Calculated properties

a-InZnO (In:Zn = 1:2), Zn atom (neighbours O at 1.89, 1.90, 2.07 and 2.12 Å; nearest metal Zn at 2.89 Å; 2.42 Å from the defect) at interstitial H (charge +1; as a hydroxyl; nearest metals Zn at 2.4 Å, Zn at 2.5 Å, In at 2.7 Å, In at 2.7 Å and Zn at 3.0 Å) | r2SCAN (remark: such values missed their lab check; a learned potential made the glass) | C_Q (e²qQ/h) of ⁶⁷Zn: -30.0 MHz | quadrupolar asymmetry parameter η$_Q$: 0.38
amorphous oxide with a metal composition of In:Ga:Zn = 3:2:1, In atom (neighbours O at 2.08, 2.11, 2.13 and 2.18 Å; H at 1.84 Å; nearest metal Zn at 3.27 Å; 1.84 Å from the defect) at an O vacancy holding one H (charge -1; as H on metal; the missing O was bonded to 4 In; nearest metals In at 1.9 Å, In at 2.1 Å, In at 2.4 Å, In at 2.9 Å and Ga at 3.5 Å) | HSE06 ΔSCF on r²SCAN geometries (remark: not checked against measurements; a learned potential made the glass; it may ionize in a larger cell; metals trap two of the electrons, and in HSE06 such forms are almost never as stable as charge +1; without the cell's charged background, about 0.2 eV higher per unit of positive charge) | ΔBE(In 3d) relative to the In mean in the defect-free film: -0.13 eV